| Compound | System | Theory | Remark | Transition-state energy relative to the initial state, excluding zero-point energy [eV] |
|---|---|---|---|---|
| F migration toward the surface in the Si-terminated hexagonal MoSi2(10-11) slab | 1.4 F/nm², most stable site at 2.15–4.3 Å depth → most stable site at depth ≤ 2.15 Å | r²SCAN+rVV10 on rescaled rev-vdW-DF2 geometries | not checked against measurements; metastable, as a structure with a displaced host atom lies lower; the saddle leads to a state with a displaced host atom; not the effective barrier, as the route passes a lower minimum that would trap the atom | 0.57 |
| F migration toward the Si/Ti-terminated (210) face of TiSi from just beneath it | axes b < c < a, the most weakly bound atom of an adsorbed layer of 10.3 F atoms/nm² (10 per cell), with the others left on the surface, from its most stable site up to 2.15 Å deep to that on the surface | r²SCAN+rVV10 on rescaled rev-vdW-DF2 geometries | not checked against measurements; metastable, as a structure with a displaced host atom lies over 1 eV lower; not the effective barrier, as the route passes a lower minimum that would trap the atom | 0.10 |
| outward diffusion of P at the Al-terminated RuAl(100) surface | 1.4 P atoms/nm², from its most stable site 2.15 to 4.3 Å deep to that on the surface | rev-vdW-DF2 | not checked against measurements; metastable, as a structure with a displaced host atom lies over 1 eV lower; the saddle leads to a state with a displaced host atom; not the effective barrier, as the route passes a lower minimum that would trap the atom | 0.07 |
| diffusion of N toward the bulk at the Al/Rh-terminated RhAl(110) surface | nitrogen at 1.3 atoms per nm², moving from its lowest energy minimum at depths up to 2.15 Å to its lowest at depths of 2.15 to 4.3 Å | r²SCAN+rVV10 on rescaled rev-vdW-DF2 geometries | not checked against measurements; not the effective barrier, as the route passes a lower minimum that would trap the atom | 1.33 |
| inward migration of Cl at the TaSi2(10-12) surface with Si termination | chlorine at 1.0 atoms per nm², moving from its lowest energy minimum at depths up to 2.15 Å to its lowest at depths of 2.15 to 4.3 Å | r²SCAN+rVV10 on rescaled rev-vdW-DF2 geometries | not checked against measurements; a host atom moved far off its site; metastable, as a structure with a displaced host atom lies over 1 eV lower; the saddle leads to a state with a displaced host atom; not the effective barrier, as the route passes a lower minimum that would trap the atom | 1.57 |